DFT results

formula, space group, theory, result
SiCAs2, Pmn2_1, r2SCAN+D3(BJ), mass density 4.661 g/cm3; ⟨dNN⟩ 1.973 Å; lattice parameter a 3.462 Å; b-axis lattice constant 5.764 Å; length of lattice vector c 6.783 Å
FeNiAs, P-62m, PBEsol+DMFT, largest paramagnetic-state d-shell local moment at long times 1.353 Bohr magnetons; largest equal-time local magnetic moment of any d shell 2.114 Bohr magnetons; quasiparticle mass renormalisation 3.104